Computed values

PBEsol+DMFT run on SrV3O8 (110) (C2/m), slab thickness = 4.7 Å finished: max. long-lived d moment (PM state) = 0.978 Bohr magnetons, largest instantaneous d-electron local moment = 1.564 Bohr magnetons
PBEsol+DMFT run on Zr6MnSi2 (P-62m) finished: max. long-lived d moment (PM state) = 0.471 Bohr magnetons, largest instantaneous d-electron local moment = 2.052 Bohr magnetons
PBEsol+DMFT run on Fe5Al3B2 (P4/mbm) finished: max. long-lived d moment (PM state) = 0.799 Bohr magnetons, largest instantaneous d-electron local moment = 1.823 Bohr magnetons
PBEsol+DMFT run on MgNi2Si2, (100)-oriented film, around 11 Å in thickness, indices relative to the ordered structure's axes finished: max. long-lived d moment (PM state) = 0.042 Bohr magnetons, largest instantaneous d-electron local moment = 0.954 Bohr magnetons, quasiparticle mass renormalization = 1.125
PBEsol+DMFT run on Ti3Pt2Zn (Pmma), Mg replacing Ti (Mg_Ti) (next to 6 Pt, 4 Ti and 2 Zn), 1 in every 12 substituted finished: max. long-lived d moment (PM state) = 0.380 Bohr magnetons, largest instantaneous d-electron local moment = 1.693 Bohr magnetons
PBEsol+DMFT run on Rb2CrH5 (P4/mmm), neutral H monovacancy (V_H) (2-fold site), 32-atom supercell (remark: not the ground state) finished: max. long-lived d moment (PM state) = 3.686 Bohr magnetons, largest instantaneous d-electron local moment = 3.825 Bohr magnetons
PBEsol+DMFT run on TlCuMnSe2 (I-4m2), Bi replacing Mn (Bi_Mn), 1 in every 5 substituted (remark: not the ground state) finished: max. long-lived d moment (PM state) = 4.691 Bohr magnetons, largest instantaneous d-electron local moment = 4.725 Bohr magnetons
PBEsol+DMFT run on TiFeIrGa (110) (F-43m), slab thickness = 4.2 Å finished: max. long-lived d moment (PM state) = 1.455 Bohr magnetons, largest instantaneous d-electron local moment = 2.196 Bohr magnetons, quasiparticle mass renormalization = 2.587
PBEsol+DMFT run on CdI2-type NiO2 finished: max. long-lived d moment (PM state) = 0.012 Bohr magnetons, largest instantaneous d-electron local moment = 1.196 Bohr magnetons
PBEsol+DMFT run on Sn2NiF6 (10-10) (P-3), slab thickness = 5.1 Å finished: max. long-lived d moment (PM state) = 1.940 Bohr magnetons, largest instantaneous d-electron local moment = 1.955 Bohr magnetons
PBEsol+DMFT run on HfTiPt3 (Cmcm) finished: max. long-lived d moment (PM state) = 0.110 Bohr magnetons, largest instantaneous d-electron local moment = 1.553 Bohr magnetons, quasiparticle mass renormalization = 1.069
PBEsol+DMFT run on Ni4Zn (101) (I4/m), slab thickness = 8.9 Å finished: max. long-lived d moment (PM state) = 0.539 Bohr magnetons, largest instantaneous d-electron local moment = 1.011 Bohr magnetons, quasiparticle mass renormalization = 2.496